{"formula": "a free-standing (001) film of 6 cation layers cut from tetragonal (P42/nmc) ZrO2", "case": "indexed on a 3.6 × 3.6 × 5.2 Å cell, with 1 HF taken up on each face per 26 Å² cell", "xc": "PBEsol on r2SCAN+rVV10 geometries", "remark": "not checked against measurements", "E(parent bulk) − E(monoclinic P21/c bulk) [meV per cation]": 78.7}
{"formula": "a free-standing (001) film of 6 cation layers cut from polar orthorhombic (Pca21) HfO2", "case": "polar axis c, with 1 × (O replaced by NH) on each face per 26 Å² cell, faces named by its polarization as cut", "xc": "HSE06 on r2SCAN+rVV10 geometries", "remark": "not checked against measurements", "E(parent bulk) − E(monoclinic P21/c bulk) [meV per cation]": 72.4}
{"formula": "slab model of the orthorhombic Pca21 Hf0.5Zr0.5O2 (111) surface (free-standing, 5 cation layers)", "case": "polar along c, Hf and Zr ordered in alternate layers, after adsorption of 1 HCl on each face of the 45 Å² cell", "xc": "one-shot HSE06 on r2SCAN+rVV10 orbitals and geometries", "remark": "not checked against measurements", "E(parent bulk) − E(monoclinic P21/c bulk) [meV per cation]": 66.1}